Crystal	Case	Theory	Remark	Longest Co–P bond in the adsorbed species [Å]	Longest F–P bond in the adsorbed species [Å]	Co–H bond length in the adsorbate [Å]
CoH(PF3)4 adsorbed on Co/Si-terminated CoSi(100) precovered with 2.6 N(CH3)2 per nm²	1.56 nm² cell	rev-vdW-DF2	it may split as it lands	2.08	1.58	1.49